Simulation summary

Calculations on the ordered Mg0.5Zn0.5O (11-20) surface (P3m1) (9.8 Å slab) with DFT (LDA) (remark: doubtful: it includes the strain energy of another functional's geometry) yield a surface energy of 1.4 J/m². With DFT-PBE, we obtain for the Ti2NbN3 (001) surface (I4/mmm) (12.9 Å slab) a mean distance to the nearest neighbour of 2.092 Å, a distance between the film's outermost nuclei of 10.92 Å and a shortest distance between two atoms of 2.010 Å. Calculations on ordered Cd0.25Hg0.25Zn0.5S (Pm) with revTPSS (remark: doubtful: it includes the strain energy of another functional's geometry) yield a formation energy of -0.5 eV per atom. Calculations on RuIr2NiAl4 (R-3m) with DFT-PBEsol yield a volume of 13 Å³ per atom. With DFT-PBEsol, we obtain for an atomically thin sheet of SnPtS2TeSe a mean distance to the nearest neighbour of 2.499 Å, a height between the outermost atoms of 3.618 Å, a lattice constant a of 7.440 Å, a lattice constant b of 12.80 Å, a mean distance from Se to its 3 nearest neighbours of 2.626 Å and a mean distance from Te to its 3 nearest neighbours of 2.805 Å. With AM05, we obtain for Se at the As position (SeAs) in ordered In0.5Al0.5P0.75As0.25 (Pm) (1 out of 4) (remark: doubtful: it includes the strain energy of another functional's geometry) a substitution energy of 0.1 eV. With DFT-PBE, we obtain for TiNiGeSi (Pmn2_1) a density of states within about 0.2 eV of the Fermi level of 0.341 states/eV per atom. Calculations on a slab model of the (10-10) surface of nickel monotelluride (thickness ≈ 10 Å, Se substituted for the outermost Te) with DFT (LDA) yield a work function of 5.3 eV. With DFT (LDA), we obtain for an atomically thin sheet of HfSnTe4 a density of states within about 0.4 eV of the Fermi level of 0.400 states/eV per atom. Calculations on the ordered LiTa0.5Nb0.5O3 (11-20) surface (R-3) (7.8 Å slab) with HSE06@PBE yield a theoretical band gap of 4.6 eV. With DFT-PBE, we obtain for the ordered Ta0.5Nb0.5N (010) surface (Imm2) (5.7 Å slab) a surface energy of 3.1 J/m². With DFT-HSE06, we obtain for neutral Bi on the Sb site (BiSb) (site 4 of 5) in BiSb5Te9 (P1) (30-atom simulation cell) a theoretical widest gap near the Fermi level of 0.561 eV and a theoretical gap between filled and empty levels of 0.561 eV.